{"formula": "Pb₃SeTe₂", "sg": "Immm", "case": "(001)-oriented surface, film thickness 6.7 Å", "xc": "DFT-PBEsol", "mean distance to the closest neighbouring atom [angstrom]": 3.067, "extent of the slab's atomic coordinates along the surface normal [angstrom]": 4.477, "minimum interatomic distance [angstrom]": 2.970}
{"formula": "V₃Co", "sg": "Pm-3n", "xc": "DFT-PBE", "density of states N(E) averaged over approximately EF ± 0.4 eV [states/eV per atom]": 0.982}
{"formula": "InAlAsSb", "sg": "R3m", "xc": "SevenNet-l3i5+D3(BJ) (machine-learned potential)", "average volume per atom [Å^3/atom]": 29}
{"formula": "MoPt₂", "case": "(001) thin film, ~12 Å thick", "xc": "optB88-vdW", "theoretical energy band gap [eV]": 0.0}
{"formula": "Cu₂AlGaO₄", "sg": "P-3m1", "case": "substitutional mercury impurity at the copper site (Hg_Cu), 1-in-8 replacement", "xc": "rev-vdW-DF2+U", "net spin magnetisation per cell [μB]": 0.936, "maximum spin magnetic moment on a single atom [μB]": 0.234}
{"formula": "norsethite BaMgC₂O₆", "sg": "R-3m", "case": "(11-20)-oriented surface, film thickness 5.0 Å", "xc": "PBE0@PBE", "theoretical lowest direct band-gap energy E_dir [eV]": 6.524}
{"formula": "ZrNbN₂", "sg": "P-6m2", "case": "(11-20)-oriented surface, film thickness 9.2 Å", "xc": "DFT-PBE", "mean distance to the closest neighbouring atom [angstrom]": 2.149, "extent of the slab's atomic coordinates along the surface normal [angstrom]": 7.718, "minimum interatomic distance [angstrom]": 2.027}
{"formula": "AuCu₂Sn", "sg": "Cmcm", "xc": "AM05", "density of states N(E) averaged over approximately EF ± 0.2 eV [states/eV per atom]": 0.272}
{"formula": "W2MoGeSi5", "sg": "Cm", "case": "(010) surface, 4.6 Å film", "xc": "DFT-r2SCAN", "mean distance to the closest neighbouring atom [angstrom]": 2.532, "extent of the slab's atomic coordinates along the surface normal [angstrom]": 3.192, "minimum interatomic distance [angstrom]": 2.450}
{"formula": "MgCd₂ZnO₄", "sg": "P3m1", "case": "(11-20)-oriented surface, film thickness 5.1 Å", "xc": "MACE-MPA-0 (machine-learned potential)", "surface energy σ [J/m²]": 0.8}
{"formula": "NaCrS2", "sg": "R-3m", "case": "Cl substituting for S, under -3% of biaxial strain in the (0001) plane, 1 in 14", "xc": "r2SCAN+rVV10", "remark": "doubtful: it includes the strain energy of another functional's geometry", "ΔE_sub [eV]": 0.5}
{"formula": "SrCd2As2", "sg": "P-3m1", "case": "La substituting for Sr, under +1.2% of biaxial strain in the (0001) plane (on the ordered crystal's own axes), 1 in 6", "xc": "MACE-MPA-0 (machine-learned potential)", "ΔE_sub [eV]": -0.2}